DFT results

crystal & symmetry & method & result \\
\hline
ScPdGa$_{5}$ & P4/mmm & HSE06 hybrid DFT & N(E) within ~0.2 eV of E$_{F}$ 0.325 states/eV per atom \\
BAl$_{3}$N$_{2}$As$_{2}$ & Cm & r2SCAN meta-GGA & lowest ω$_{opt}$(Γ) (< 0 if imaginary) 105.9 1/cm \\